First-principles data

The reaction O-H* + Y(MeCp)3 → O-Y(MeCp)2* + MeCpH (Y(MeCp)3 = tris(methylcyclopentadienyl)yttrium) on OH-terminated amorphous HfO₂ (6.7 OH nm⁻²) (simulation cell cross-section 1.19 nm²) was studied in ωB97M-V//r2SCAN+rVV10 (remark: r2SCAN+rVV10 missed its lab check on barriers; a lower path may exist; one patch of a glass that a learned potential made), where its E_TS relative to the separated reactants equals -0.75 eV.